Calculated properties

crystal  space group  functional  computed band gap Eg [eV]
Zr3Ru4In  R-3m  r²SCAN  0.00